Computed values

[r2SCAN+rVV10] orthorhombic NiIrMnTi (space group Pmmm) (remark: not the ground state): net magnetization = 0.95 Bohr magnetons per atom
[r²SCAN] Ag2MgSiO4 (space group C2/m): ΔHf = -1.88 eV/atom
[HSE06] tetragonal HfTi2Sb (space group P4/mmm) (remark: doubtful: it includes the strain energy of another functional's geometry): ΔHf = -0.36 eV/atom
[r²SCAN] tetragonal ZnAu2Cl4 (space group I-4): average volume per atom = 24.8 A^3/atom
[HISS] orthorhombic Cu2RhPt (space group Cmmm), on the lattice of PtAgCu2: net magnetization = 0.41 Bohr magnetons per atom
[PBEsol] hexagonal InHf4MgC2 (space group P-6m2): average volume per atom = 17.6 A^3/atom
[HSE06] hexagonal Bi2PtCa (space group P-6m2): average volume per atom = 28.6 A^3/atom
[PBEsol] orthorhombic ZnMgY2Cs2Se6 (space group Amm2): low-frequency dielectric constant = 11.7